When an isolated slab with 6 metal-atom layers built from bulk P42/nmc ZrO2 in the (101) orientation (orientation given for a 3.6 × 3.6 × 5.2 Å bulk cell, uncapped, indium doping in the second cation plane, 2 In in place of Zr with 1 oxygen vacancy per 45 Å² cell) is calculated with r²SCAN+rVV10 (remark: not checked against measurements), the doping energy per In atom, bixbyite In2O3 source and m-ZrO2 sink is 0.288 eV per In and the change in vacuum-level discontinuity on dopant incorporation (surface near the dopants minus remote surface) is -0.91 eV. We ran PBEsol on r²SCAN+rVV10 geometries on a free-standing (10-10) film of 6 cation layers cut from wurtzite (P63mc) GaN (2×1 cell, bare, doped with 1 In for Ga per 33 Å² cell, dopants in the middle layers) (remark: not checked against measurements) and found that its solution energy (taking up wurtzite InN and giving off wurtzite GaN) is 0.329 eV per In and its unsigned change in vacuum-level step relative to the undoped film is 0.09 eV. When a freestanding Hf0.5Zr0.5O2 membrane with (001) faces and 6 cation layers, derived from the monoclinic P21/c polymorph (planes alternating Hf and Zr, 2×1 in-plane supercell, unpassivated, 2 In substituting Hf plus 1 O vacancy per 53 Å² surface cell, dopants in the second cation layer from the lower-vacuum-level face of the undoped film) is calculated with PBEsol on r²SCAN+rVV10 geometries (remark: not checked against measurements; includes a lasting rearrangement of the host), the doping energy per In atom, bixbyite In2O3 source and m-HfO2 sink is 0.634 eV per In and the vacuum-level shift on doping at the face where the level was initially higher minus that at the face where it was initially lower is -0.32 eV.